Calculated properties

HSEsol run on CdBe4Te5 (I-4m2) finished: mean atomic volume = 24 Å³ per atom
HSE06 run on Zn2HfO4 (P4122) finished: mean atomic volume = 12 Å³ per atom
r²SCAN run on ScHf4N5 (I4/m) finished: mean atomic volume = 12 Å³ per atom
r²SCAN run on La2Au3In5 (Cmc2_1) finished: mean atomic volume = 24 Å³ per atom